Computed values

tetragonal ZnNi₈ (space group No. 139), uniaxial strain ε = -2% along [110]; SOGGA; net magnetic moment μ 0.40 μ_B/atom